First-principles data

HSE predicts that Ga7P2As2Sb3 (R3m, no. 160) (in the In7P2As2Sb3 lattice) has a theoretical energy gap of 0.00 eV.
DD-RSH-CAM predicts that Rb2GeSb2 (Ibam) has a theoretical energy gap of 1.25 eV.
B1WC predicts that SnSbSe (Pnna, no. 52) (in the SnAsSe lattice) has a theoretical energy gap of 1.56 eV.
r2SCANh gives RbCrVCl6 (P-31c, no. 163) (under biaxial strain of +0.5% in the (0001) plane) a theoretical energy gap of 1.58 eV.